Simulation summary

r2SCAN+rVV10 gives Se-site I in 2H-WSe₂ (P6₃/mmc) an iodine Bader net charge at a total defect charge of +1 of -0.18 e and an iodine Bader net charge at a total defect charge of 0 of -0.24 e.

DFT-r2SCAN predicts that I on Si's site in β-MoSi2 (P6222) (remark: this charge state isn't settled; may be far off, from a poor partition) has an iodine Bader net charge at a total defect charge of +3 of -0.37 e and an iodine Bader net charge at a total defect charge of -1 of -0.34 e.

r2SCAN+rVV10 predicts that S-site I in 2H-MoS₂ (P6₃/mmc) has an iodine Bader net charge at a total defect charge of +1 of -0.05 e, an iodine Bader net charge at a total defect charge of 0 of -0.13 e and an iodine Bader net charge at a total defect charge of -1 of -0.20 e.